DFT results

Task: estimate the r²SCAN+rVV10 result for Pm-3m ScPt(111) on Fm-3m Rb2O(111) (remark: this method failed a lab check: work of separation).
Answer: ideal work of separation (W_sep) 1.74 J/m2

Task: estimate the r²SCAN+rVV10 result for P-3m1 Li2CeP2(0001) on P21/m V2O5(001).
Answer: ideal work of separation (W_sep) 0.801 J/m2, minimum atom–atom distance between film and substrate 1.85 angstrom and interface dipole barrier -3.68 eV